Computed values

| Compound | Case | Theory | Remark | ⁶⁷Zn quadrupole coupling C_Q (eQV_zz/h) [MHz] | Electric-field-gradient (EFG) asymmetry η |
|---|---|---|---|---|---|
| amorphous InGaZnO4 of low density (5.53 g/cm³) | Zn atom (bonded to 4 O; 3.27 Å from the defect) at interstitial H (charge -1; as H on metal; nearest metals Zn at 1.6 Å, In at 2.0 Å, Zn at 3.2 Å, Zn at 3.3 Å and In at 3.7 Å) | r2SCAN meta-GGA | such values missed their lab check; a learned potential made the glass; usually not the lowest form at this charge | 26.0 | 0.56 |